| formula | case | functional | remark | result |
|---|---|---|---|---|
| reaction cyclo[C(C(C)(CH2))CCC(CH2)CHCH]* → cyclo[C(CC)CCC(CH2)CHCH]* + CH2* on Ru(10-15) | - | RPBE//rev-vdW-DF2 | - | forward barrier Ea,fwd, referenced to the adsorbed reactant 1.41 eV |
| CH₂C(O)CHCCHC(a) → CCHCCHCO(a) + CH₂(a) on the iridium (111) surface | - | rev-vdW-DF2 | this method missed its lab check | forward barrier Ea,fwd, referenced to the adsorbed reactant 1.19 eV |
| the reaction cyclo[C(CH2CH3)CH2CH2CH2CH2CH]* → cyclo[C(CH2CH3)CH2CH2CH2CHCH]* + H* on Mo(111) | - | r2SCAN+rVV10//rev-vdW-DF2 | the same calculation in rev-vdW-DF2 missed its lab check | forward barrier Ea,fwd, referenced to the adsorbed reactant 0.16 eV; ETS relative to the gas-phase reactant -1.63 eV |
| CH₃NHCH₂(ads) → CH₃NHCH(ads) + H(ads) on the Rh(111) surface | - | optB88-vdW//rev-vdW-DF2 | the same calculation in rev-vdW-DF2 missed its lab check | forward barrier Ea,fwd, referenced to the adsorbed reactant 0.56 eV |
| reaction Al(CH3CH(CH2)CH3)2(iPr-amd)* → Al(CH3CH(CH2)CH3)2* + iPr-amd* on Al/Co-terminated CoAl(110) | iPr-amd: N,N'-diisopropylacetamidinate | optB88-vdW//rev-vdW-DF2 | the same calculation in rev-vdW-DF2 missed its lab check | forward barrier Ea,fwd, referenced to the adsorbed reactant 0.35 eV; ETS relative to the gas-phase reactant -1.10 eV |